formula	space group	system	functional	remark	E_surf [J/m²]
ZrAg4	Immm	(001) surface, 14.5 Å film	vdW-DF-cx	doubtful: it includes the strain energy of another functional's geometry	1.29
Co5Se8 (001) surface	No. 216	14.5 Å film	DFT-LDA	doubtful: it includes the strain energy of another functional's geometry	0.54